Simulation summary

K3PuV2O8 (P-3m1, #164) by DFT (r2SCAN) → size of the spin moment per plutonium atom with spin-orbit interaction included 4.08 Bohr magnetons, total spin magnetic moment with spin-orbit coupling 4.85 μB per formula unit
FeTa3S6 (P6322, #182) by DFT (r2SCAN) → size of the spin moment per iron atom with spin-orbit interaction included 3.20 Bohr magnetons, total spin magnetic moment with spin-orbit coupling 3.46 μB per formula unit